NbV2Ga2 (space group P4/mbm) was studied in HISS, where its density of states within about 0.4 eV of the Fermi level equals 0.381 states/eV per atom.